First-principles data

GaAl4N5(110) slab [#87], 13.7 Å thick | LDA (remark: doubtful: it includes the strain energy of another functional's geometry) | surface energy γ: 2.44 J m-2
SrAu6Ge [R-3m], (11-20) surface, 6.9 Å film | HSE06 (remark: doubtful) | electron work function: 4.59 eV
TiCrN [#129], neutral Ti-on-Cr antisite defect (TiCr), 24-atom simulation cell | HSE06 | N(E) within ~0.4 eV of E_F: 0.402 states/eV per atom
FePd3(100) slab [#139], 3.8 Å thick | HSE06 | calculated energy gap: 0.00 eV [experiment: bulk FePd3 (Pm-3m): band gap 0 eV (a metal, no gap)]
HfZrTi3N5 [R3m], neutral H interstitial, 40-atom cell | r2SCAN+D3(BJ)-ATM+SOC | N(E) within ~0.4 eV of E_F: 0.365 states/eV per atom
Li2TaO3 [#12] | HSE06 | calculated lowest direct band-gap energy E_dir: 2.074 eV
MgCdZnTe3, (010)-oriented film, roughly 9 angstroms thick, using the ordered phase's crystallographic axes, outermost tellurium atoms replaced by sulfur | HISS | CBM depth below vacuum: 3.64 eV
NbGe2 (niobium digermanide) [#153], Au on the Ge site (AuGe), 1 out of 18 | r2SCAN+SOC | N(E) within ~0.4 eV of E_F: 0.323 states/eV per atom